With ωB97X-D3(BJ), we obtain for gaseous SiHBr2I⁻ (doublet, anion of: dibromoiodosilane) a zero-point vibrational energy (ZPVE) of 0.299 eV, a harmonic frequency of the softest vibrational mode of 52 cm-1 and a highest vibrational frequency in the harmonic approximation of 2189 cm-1.
With HSE06 on r2SCAN geometries, we obtain for an O atom (neighbours Ga at 1.87 Å (which has 4 O), Zn at 2.18 Å (4 O), Ga at 2.23 Å (4 O), In at 2.25 Å (6 O); 2.93 Å from the defect) at an O vacancy (charge +1; the missing O was bonded to 1 Ga and 2 Zn; nearest metals Zn at 1.6 Å, Ga at 2.0 Å, Zn at 2.2 Å, Ga at 3.2 Å and In at 3.6 Å) in amorphous In-Ga-Zn oxide (In:Ga:Zn = 1:4:1) (remark: not checked against measurements; a learned potential made the glass; this form is never the stable one in HSE06) a ¹⁷O isotropic hyperfine coupling constant of -31.6 MHz, a principal ¹⁷O HFCC (smallest in magnitude) of -21.2 MHz, an intermediate-magnitude principal value of the ¹⁷O hyperfine tensor of -21.2 MHz and a largest-magnitude principal component of the oxygen-17 hyperfine interaction of -52.5 MHz.
Calculations on gaseous SiPh(OMe) (name: methoxo(phenyl)silicon) with ωB97M-V//ωB97X-D3(BJ) yield a multiplicity of the most stable spin state of 1.
Calculations on tetrakis(tert-butoxo)hafnium adsorbed on a full inhibitor layer of butanal (bound by butanal → C4H7O* + ½ H2; 3.8 per nm²) on clean (0001) facet of Ru (1.57 nm² slab cell, gas phase at 10 Pa) with transition-state theory on rev-vdW-DF2//r2SCAN+rVV10 (remark: not checked against measurements; with estimated vibrations) yield a base-10 logarithm of the equilibrium fractional coverage of the intact adsorbate at 250 °C, without reactions of -9.1.